Calculated properties

PET-OMat-S (machine-learned potential) run on ZrRuRhGa in #216 (remark: without LO-TO splitting) finished: highest zone-center phonon = 207 cm⁻¹
DFT (r2SCAN) run on AgSbO2 in #15 finished: hole mass (harmonic mean over directions) = 1.265 m_e
SOGGA run on SrMgAg2In2 in #12 finished: density of states within about 0.4 eV of the Fermi level = 0.416 states/eV per atom
SevenNet-0 (machine-learned potential) run on Fe2CoPt6Ni3 in C2/m finished: shear modulus (Hill average) = 66.33 GPa, Young's modulus (Hill average) = 179.7 GPa, highest zone-centre vibration of the computed cell = 200.4 cm⁻¹, energy of mixing from FePt2Ni and CoPt2Ni in the P4/mmm structure = 11.46 meV/atom, Poisson's ratio (Hill average) = 0.355, longitudinal speed of sound in a polycrystal = 4.358 km/s
DFT (PBEsol) run on Cs2K2ZnBi2 in R-3m finished: volume = 48 Å³ per atom
DFT-LDA run on CuPt4 in #87, +1.6% biaxial strain in the (001) plane finished: volume = 14 Å³ per atom
rVV10 run on HgB2C8N8 in #164, +1.5% biaxial strain in the (0001) plane finished: calculated smallest direct gap = 4.546 eV
GW (G0W0@r2SCAN) run on HfSn3O8 in #47 finished: calculated smallest direct gap = 3.600 eV
DFT (PBEsol) run on HfTaIr2 in #6 finished: volume = 17 Å³ per atom
DFT (PBEsol) run on Ca2Cd2AsS2Cl in #44, on the lattice of Ca2Mg2AsS2Cl (remark: without LO-TO splitting) finished: highest zone-center phonon = 304 cm⁻¹
PET-OMAD-S (machine-learned potential) run on In2Al2PSb2As in C2 (remark: without LO-TO splitting) finished: highest zone-center phonon = 382 cm⁻¹
PET-OMAD-S (machine-learned potential) run on MgZn3Se3Te in #156, -0.5% biaxial strain in the (11-20) plane finished: volume = 25 Å³ per atom